DFT results

Pt8Cu3AgGa4 (Immm, no. 71) was studied in MS-B86bl, where its density of states within about 0.4 eV of the Fermi level equals 0.267 states/eV per atom.
Within r²SCAN, ordered In0.625Ga0.375As (C2/m, no. 12) (at the lattice parameters of In5Ga3Sb8) is found to have a mean distance to the nearest neighbour of 2.675 Å and a mean distance from the As site to its 6 nearest neighbours of 2.995 Å.
Within HSE, InB2N3 (P63/m, no. 176) (under an applied pressure of 3 GPa) is found to have a computed smallest direct gap of 2.818 eV and a hole mass (harmonic mean over directions) of 1.472 m_e.
BaScTe2F (P4/mmm, no. 123) was studied in PET-MAD-S 1.6 (machine-learned potential), where its bulk modulus equals 53 GPa.